Compound	Symmetry	System	Functional	Electron affinity [eV]
CuAuGa2O4	P-6m2	(11-20) surface, ending in CuAuGa2O4 over CuAuGa2O4, from the bulk band edges	DFT-HSE06	3.6